{"formula": "reaction of adsorbed Si2H6 with adsorbed F to form adsorbed SiH3SiH2 and HF on silicon-terminated RhSi(011) (MnP-type structure with b < a < c)", "xc": "RPBE//rev-vdW-DF2", "remark": "the barrier may be far too high, as the path may not begin at the reactant's lowest pose; probably too high; only an estimate, as no saddle converged", "E_a relative to separately adsorbed reactants [eV]": 0.89}
{"formula": "reaction RhCp(CO)2* + O* → Rh(CO)2* + cyclo[CH(O)CHCHCHCH]* on Rh(111) precovered with 5.1 O per nm²", "case": "supercell area of 1.57 nm²", "xc": "RPBE//rev-vdW-DF2", "remark": "the barrier may be too low, as DFT didn't follow the whole path; DFT didn't follow the whole path", "E_a relative to separately adsorbed reactants [eV]": 2.43}
{"formula": "Co(CH2CHCH2)(ad) + H(ad) → Co(ad) + CH3CHCH2(ad) on Co/Si-terminated CoSi(100)", "xc": "RPBE//rev-vdW-DF2", "remark": "the saddle is only one stage's, and another may be higher; DFT didn't follow the whole path; the saddle is mainly another motion than the bond's breaking", "E_a relative to separately adsorbed reactants [eV]": 0.78}
{"formula": "the reaction H2* + I* → HI* + H* on Si-terminated TaSi2(10-12)", "xc": "rev-vdW-DF2", "remark": "this method missed its lab check; the surface itself rearranges", "E_a relative to separately adsorbed reactants [eV]": 1.35}